Calculated properties

We ran DFT (PBEsol) on the (001) surface of La4Ir2Rh [C2/m] (12.6 Å film) and found that its DOS near E_F (about ±0.2 eV) is 0.610 states/eV per atom.

When the (1 0 0) face of TiMo₈ [C2/m, #12] (12.0 Å slab) is calculated with r2SCAN+SOC, the DOS near E_F (about ±0.2 eV) is 0.592 states/eV per atom.

When a film, in (110) orientation, of Sc₃RuAg₂ (approximately 9 Å thick, indexed in the ordered unit cell, with Cu on the outermost Ag sites) is calculated with r2SCAN meta-GGA, the DOS near E_F (about ±0.2 eV) is 0.795 states/eV per atom.

We ran r2SCAN+D3(BJ) on the (110) surface of Ti4Nb3 [I4/mmm] (9.2 Å film) and found that its DOS near E_F (about ±0.2 eV) is 1.457 states/eV per atom.